ZrW3S7Se (P3m1); rVV10; lowest optical phonon at the zone centre (negative if imaginary) 20.28 cm⁻¹
trigonal Y4Sb2S3 (P-3m1, No. 164), at the lattice parameters of Bi4Sb2S3; r2SCAN+D3(BJ); lowest optical phonon at the zone centre (negative if imaginary) 34.03 cm⁻¹
cubic TiFeCoSi (F-43m, No. 216), biaxial ε_∥ = +1.5%, (001) plane; GGA-PBEsol; lowest optical phonon at the zone centre (negative if imaginary) 228.9 cm⁻¹
Ga4Se3S5 (P1), +2.4% biaxial strain in the (001) plane, other dimensions held; GGA-PBEsol; lowest optical phonon at the zone centre (negative if imaginary) 48.28 cm⁻¹
tetragonal PdIr7Si4 (I-42m, No. 121); HSE; lowest optical phonon at the zone centre (negative if imaginary) 87.97 cm⁻¹
tetragonal BaAgGa3 (I-4m2, No. 119); HSE; lowest optical phonon at the zone centre (negative if imaginary) 56.29 cm⁻¹
TiPd6In (P4/mmm); PET-OMat-S (machine-learned potential); lowest optical phonon at the zone centre (negative if imaginary) 89.68 cm⁻¹
InGaAl2P4 (P3m1); GGA-PBEsol; lowest optical phonon at the zone centre (negative if imaginary) 52.94 cm⁻¹; mean lattice thermal conductivity at 300 K 31.06 W/(m K); lattice thermal conductivity across the c axis at 300 K 37.13 W/(m K); lattice thermal conductivity along the c axis at 300 K 18.93 W/(m K); mean lattice thermal conductivity at 300 K with a single isotope of each element 31.55 W/(m K)